Calculated properties

We ran hybrid DFT (HSE06) on the H_i–Fe_i pair in diamond cubic Si (charge +1, spin 1, about Cs symmetry, nucleus: Si with 4 Si at 2.34 to 2.53 Å and 1 Fe at 2.35 Å, 2.35 Å from the atom with the most spin) (remark: rough, as it's sensitive to the k-mesh; the isotropic part lacks core polarization) and found that its principal ²⁹Si hyperfine value (smallest in size) is 30.4 MHz, its principal ²⁹Si hyperfine value (middle in size) is 32.1 MHz and its principal ²⁹Si hyperfine value (largest in size) is 44.1 MHz.